According to HSE, tetragonal BeCdSnSiP<sub>4</sub> (I-4) has a hole mass (harmonic mean over directions) of 0.265 m_e and an energy of mixing from BeCdSn2P4 and BeCdSi2P4 in the I-4 structure of 31.85 meV/atom.
According to HSE, monoclinic ordered Cu<sub>2</sub>SiSe<sub>2.5</sub>S<sub>0.5</sub> (Cm) has a hole mass (harmonic mean over directions) of 0.647 m_e and an energy of mixing from Cu2SiS3 and Cu2SiSe3 in the Cmc21 structure of 8.721 meV/atom.